formula & space group & system & functional & result \\
\hline
CoMn & P$\bar{6}$m2 & same cell size and shape as TiCo & LDA & density of electronic states g(E) within roughly 0.2 eV on either side of the Fermi level 1.811 states/eV per atom; ⟨v$_{F}$⟩ 1.718 10⁵ m/s; spin polarization near E$_{F}$ 8.63 %; largest single-site spin moment (m$_{max}$) 2.472 μ_B \\
ordered ZnS$_{0.5}$Se$_{0.5}$ & R3m & - & SCAN & theoretical band gap 2.0 eV \\